Calculated properties

| Compound | Space group | Case | Theory | Result |
|---|---|---|---|---|
| rhombohedral Bi₃SbTe₆ | R-3m | interstitial Cr atom (Crᵢ), alloy with ordered site occupancies | r2SCAN+rVV10 | net atomic charge of Cr from Bader analysis, defect charge state +3 1.02 e; net atomic charge of Cr from Bader analysis, defect charge state +2 0.95 e; net atomic charge of Cr from Bader analysis, defect charge state +1 0.85 e |
| InAl3P4 | P-43m | Cr on Al's site, an ordered alloy | DFT (r2SCAN) | net atomic charge of Cr from Bader analysis, defect charge state +1 1.14 e; net atomic charge of Cr from Bader analysis, defect charge state 0 1.12 e; net atomic charge of Cr from Bader analysis, defect charge state -1 1.02 e; net atomic charge of Cr from Bader analysis, defect charge state -2 0.83 e |